First-principles data

crystal; space group; system; method; remark; result
Ag10P2S8ICl3; Cm, monoclinic; -; GGA-PBE; -; "average distance d_avg from Cl to the 3 nearest atoms 2.651 Å; average distance d_avg from I to the 3 nearest atoms 2.836 Å"
ordered Ge0.5Si0.5O2; P2_1/c, monoclinic; (001) slab, 9.4 Å thin film; GGA-PBEsol; -; EA 4.5 eV
TiMoS3Se; P3m1, trigonal; S_{Mo}⁰ center, periodic cell with 24 atoms; DFT-LDA; doubtful; density of states N(E) averaged over approximately E_F ± 0.4 eV 0.464 states/eV per atom
AuSbTe2; R3m, rhombohedral; (11-20) slab, 8.3 Å thin film; GGA-PBE; -; "avg. NN distance r_NN 2.741 Å; film thickness t from the outermost nuclear positions 8.543 Å; separation of the closest pair of atoms 2.616 Å"
AlIn3S6; R3; -; GGA-PBEsol; -; ΔH_f -0.7 eV per atom
cobalt copper sulfide (CoCu5S8); R-3m, rhombohedral; -; GGA-PBEsol; -; ΔH_f -0.2 eV per atom
barium scandium tantalum sulfide (Ba2ScTaS6); R-3, rhombohedral; (11-20) slab, 14.1 Å thin film; HSE; -; ionisation energy 6.4 eV
zirconium platinum sulfide (Zr3PtS8); R-3m, rhombohedral; -; PBE0@PBE; -; "calculated width of the largest electronic gap close to E_F 1.818 eV; calculated gap between the highest occupied and lowest unoccupied levels 1.818 eV"
CeNi2As2; I4/mmm; -; GGA-PBEsol; -; net spin moment 0.0 μB per atom
Be-Pd compound Be5Pd; Cm, monoclinic; with -0.5% equibiaxial strain applied parallel to (110); GGA-PBE; -; density of states N(E) averaged over approximately E_F ± 0.4 eV 0.129 states/eV per atom
Ru-Cu-Al compound RuCuAl4; I422, tetragonal; -; PET-MAD-S 1.6 (machine-learned potential); -; atomic volume 16 Å³ per atom
A15 Nb3Pt; Pm-3n; -; LDA (VWN); doubtful; density of states N(E) averaged over approximately E_F ± 0.4 eV 1.035 states/eV per atom
Ge7C; P3m1; -; GGA-PBEsol; doubtful; density of states N(E) averaged over approximately E_F ± 0.4 eV 0.124 states/eV per atom
ordered Sn0.5Si0.5; F-43m, cubic; B_{Sn} center, 1 of 16 replaced; GGA-PBEsol; -; "cell length a 5.896 Å; average of the 4 shortest interatomic distances from the doping site 2.084 Å; volume change per atom -4.774 %"
rutile GeO2; P42/mnm; neutral O vacancy, under -0.5% of biaxial strain in the (001) plane, 24-atom cell; GGA-PBEsol; -; "average displacement of first-nearest-neighbor atoms away from the defect site -0.057 Å; largest displacement of a host atom 0.106 Å"
ordered Ge1.5Si1.5N4; C2, monoclinic; Ga_{Ge} center (site 1 of 2), 1 of 6 replaced; GGA-PBE; -; "cell length a 9.418 Å; lattice parameter b 6.728 Å; lattice constant c 6.623 Å; average of the 4 shortest interatomic distances from the doping site 1.907 Å; volume change per atom 0.844 %"
aluminum tantalum oxide (AlTaO4); Pbcn, orthorhombic; V_{O}⁰ center (next to 2 Al and 1 Ta), periodic cell with 48 atoms; HSE06@PBE; -; "calculated width of the largest electronic gap close to E_F 3.247 eV; calculated gap between the highest occupied and lowest unoccupied levels 1.965 eV"
scandium copper silicide (ScCuSi); -; thin (10-10)-oriented layer, ~11 Å thick, indexed on the ordered crystal's axes, outermost Sc replaced by Cd; GGA-PBEsol; -; density of states N(E) averaged over approximately E_F ± 0.2 eV 0.509 states/eV per atom
Ti-Ta-Ru compound TiTaRu2; P4/mmm, tetragonal; (110) slab, 6.5 Å thin film; GGA-PBEsol; -; specific surface energy 2.6 J/m2
Al5AsP2Sb2; P1, triclinic; -; WC; doubtful: it includes the strain energy of another functional's geometry; formation energy referenced to the C2 phases of Al5As3Sb2 and Al5P3Sb2 0.585 meV per atom
Hf2N2O; C2/c, monoclinic; (001) slab, 9.6 Å thin film; PBE0@PBE; -; calculated E_gap 2.4 eV
nickel zinc germanide (Ni3Zn3Ge2); Pmm2, orthorhombic; -; DFT-LDA; -; density of states N(E) averaged over approximately E_F ± 0.4 eV 0.424 states/eV per atom
ordered AlSe0.5S0.5; R3m, rhombohedral; free-standing 2D crystal, 2 layers thick; r2SCAN+D4; -; ionisation energy 6.1 eV
Li3Ga2AlS5O; Cm, monoclinic; -; PBE+D3(BJ); doubtful: it includes the strain energy of another functional's geometry; formation energy referenced to the C2/m phases of Li3Ga2AlO6 and Li3Ga2AlS6 76.55 meV per atom